DFT results

Compound & Case & Method & Remark & Band position (harmonic approximation) [1/cm] \\
\hline
otherwise H-covered Si(110) & band of the scissor of SiH2 bonded to Cl and Si (one mode per cell) at the reacting site after the step SiH2Cl2(g) → SiH2Cl* + Cl* (at two bonded surface atoms (bare Si and bare Si)), 1.3 nm² cell & PBEsol & the product may have lower forms & 861 \\